DFT results

At the r²SCAN+rVV10 level, monoclinic ThTe3 (P21/m) shows a mean Bader charge (Th) of 1.98 e and a mean Bader charge (Te) of -0.66 e.
At the DFT (r2SCAN) level, tetragonal ZrPd3Al2 (P4/mmm) shows a mean Bader charge (Zr) of 1.28 e, a mean Bader charge (Pd) of -1.66 e and a mean Bader charge (Al) of 1.85 e.